Computed values

Formula	Symmetry	Method	Result
Cs2CdPdF6	I4/mmm, No. 139	hybrid DFT (HSE06)	calculated smallest direct band-gap energy Eg,dir 3.43 eV; calculated band gap in the presence of spin-orbit coupling 3.22 eV
TlAcTa2O7	P4/mmm	hybrid DFT (HSE06)	calculated smallest direct band-gap energy Eg,dir 4.08 eV; calculated band gap in the presence of spin-orbit coupling 3.73 eV; calculated smallest same-k valence-to-conduction gap with SOC 3.98 eV